{"formula": "hexagonal W₂TeSe₃", "sg": "P6̄m2", "xc": "a fit to the RPA's screening (on r2SCAN's bands)", "range-separation parameter [Å⁻¹]": 1.32}
{"formula": "orthorhombic Zr₂TiNi₂", "sg": "Pnnm", "xc": "DFT-r2SCAN", "atomic volume [Å³ per atom]": 17}
{"formula": "α-lithium metagallate", "sg": "R3̄m", "xc": "DD-RSH-CAM with spin-orbit coupling", "calculated energy by which the lowest direct gap exceeds the band gap with the DD-RSH-CAM functional [eV]": 0.23}
{"formula": "monoclinic zinc monouranate(101) surface", "sg": "P2/c", "xc": "DFT-r2SCAN", "IP [eV]": 7.7}
{"formula": "orthorhombic SrCaCu₄", "sg": "Immm", "xc": "DFT-r2SCAN", "atomic volume [Å³ per atom]": 21}
{"formula": "tetragonal Y₅Ni₂Sb", "sg": "I4/mcm", "case": "hydrogen in an interstitial position", "xc": "DFT-r2SCAN", "change in total magnetization of the cell upon insertion of one H atom [Bohr magnetons]": 0.00}
{"formula": "monoclinic SiAs₂O₅", "sg": "P2₁", "xc": "HSEsol", "formation energy from the elements [eV per atom]": -1.9}
{"formula": "monoclinic BaSrOCl₂", "sg": "C2/m", "xc": "DFT-r2SCAN", "crystal density [g/cm3]": 3.84, "ΔE vs. competing phases [meV per atom]": 51, "E_coh [eV per atom]": 4.76}
{"formula": "MnNiP", "sg": "Pnma", "xc": "DFT-r2SCAN", "crystal density [g/cm3]": 6.72, "ΔE vs. competing phases [meV per atom]": -60, "E_coh [eV per atom]": 4.40, "electronic density of states at the Fermi level N(EF) [per eV per atom]": 0.42}
{"formula": "triclinic Si₃₉C₄₁", "sg": "P1", "xc": "DFT-r2SCAN", "net magnetization [Bohr magnetons per atom]": 0.0}
{"formula": "LiSbTeO6", "sg": "P-31c", "xc": "DFT-r2SCAN", "crystal density [g/cm3]": 5.33, "E_coh [eV per atom]": 4.05}
{"formula": "tetragonal CuPdVO₆", "sg": "P4₂nm", "xc": "DFT-r2SCAN", "net magnetization [Bohr magnetons per atom]": 0.0}
{"formula": "hexagonal tungsten silicide", "sg": "P6₂22", "xc": "DFT-r2SCAN", "crystal density [g/cm3]": 9.96, "ΔE vs. competing phases [meV per atom]": 72, "E_coh [eV per atom]": 6.01, "measured": "density 10.12 g/cm³ (CrSi2 type (C40), X-ray density)"}
{"formula": "orthorhombic lanthanum tritelluride", "sg": "Cmcm", "xc": "r2SCAN+D4", "atomic volume [Å³ per atom]": 33}
{"formula": "orthorhombic Ca₂NbO₄F", "sg": "Pnma", "xc": "DFT-HSE06", "formation energy from the elements [eV per atom]": -3.2}
{"formula": "triclinic KSbF₅", "sg": "P1", "xc": "r2SCAN+rVV10", "shear modulus G [GPa]": 8, "tensile modulus [GPa]": 21}